{"compound": "Ni4AgCu", "space_group": "Amm2", "method": "r2SCAN+rVV10", "calculated band gap [eV]": 0.00}
{"compound": "Mg2Zn2S2TeSe", "space_group": "Pm", "system": "at the lattice parameters of Mg2Cd2S2TeSe", "method": "HSE06", "onset of strong absorption (10 per μm) [eV]": 3.806, "reflectance at 589 nm [%]": 16.65, "refractive index at 589 nm": 2.379, "extinction coefficient at 589 nm": 0.013, "refractive index at 193 nm": 2.319, "extinction coefficient at 193 nm": 1.512}
{"compound": "C10H5ClF2P2OS", "space_group": "P-1", "method": "rVV10", "density [g/cm³]": 1.755, "mean distance to the nearest neighbour [Å]": 1.326, "lattice constant a [Å]": 7.225, "lattice constant b [Å]": 8.191, "lattice constant c [Å]": 11.05}
{"compound": "Ba4Pd", "space_group": "Fdd2", "method": "MACE-MPA-0 (machine-learned potential)", "remark": "without LO-TO splitting", "top optical phonon [cm⁻¹]": 101}
{"compound": "Hf2FeCo6", "space_group": "C2/m", "system": "(010) biaxial strain, ε = +2%", "method": "PBEsol+DMFT", "largest lasting moment of a d shell in the paramagnet [μB]": 1.244, "largest instantaneous moment of a d shell [μB]": 2.066, "mass enhancement of the quasiparticles": 2.011}
{"compound": "Y2Al3Si2", "space_group": "C2/m", "system": "(100) biaxial strain, ε = -2.4%", "method": "HISS", "calculated band gap [eV]": 0.00}
{"compound": "BaLaMnO4", "space_group": "I4mm", "method": "PET-OMat-S (machine-learned potential)", "bulk modulus [GPa]": 97}
{"compound": "MgCd2S3", "space_group": "P3m1", "method": "WC", "calculated smallest direct gap [eV]": 1.465}
{"compound": "KGaGeO4", "space_group": "I-4", "method": "r²SCAN", "shear modulus (Hill average) [GPa]": 22.51, "Young's modulus (Hill average) [GPa]": 58.38, "elastic constant C11 [GPa]": 111.1, "elastic constant C12 [GPa]": 25.33, "elastic constant C13 [GPa]": 33.20}
{"compound": "Be3HgS4", "space_group": "P-43m", "method": "r²SCAN", "hole mass (harmonic mean over directions) [m_e]": 0.534, "shear modulus (Hill average) [GPa]": 40.78, "Young's modulus (Hill average) [GPa]": 105.6, "elastic constant C11 [GPa]": 128.1, "elastic constant C12 [GPa]": 64.48}
{"compound": "AuCuO", "space_group": "P2_1/m", "method": "r²SCAN", "volume [Å³ per atom]": 15.1}
{"compound": "LuFeGe2", "space_group": "Cmcm", "system": "at the lattice parameters of YFeGe2", "method": "HSE06", "density of states within about 0.2 eV of the Fermi level [states/eV per atom]": 0.553}
{"compound": "Pd2In3", "space_group": "P-3m1", "method": "revTPSS", "density of states within about 0.2 eV of the Fermi level [states/eV per atom]": 0.293}
{"compound": "GdMn2Si2", "space_group": "I4/mmm", "system": "+1.6% biaxial (001) strain at constant perpendicular cell length", "method": "PBEsol+DMFT", "largest lasting moment of a d shell in the paramagnet [μB]": 1.939, "largest instantaneous moment of a d shell [μB]": 2.620}
{"compound": "PbMg7S6Se2", "space_group": "P3m1", "system": "at the lattice parameters of CdMg7S6Se2", "method": "HLE16", "calculated smallest direct gap [eV]": 2.937}
{"compound": "SrFeCr2O8", "space_group": "P-3m1", "system": "+1% strain applied along the [11-20] axis", "method": "r²SCAN", "density of states within about 0.4 eV of the Fermi level [states/eV per atom]": 0.244, "spin polarisation near the Fermi level [%]": -99.49, "largest spin moment on one atom [μB]": 3.782, "energy relative to the unstrained cell [meV/atom]": 0.326, "uniaxial stress, positive in tension [GPa]": 0.781}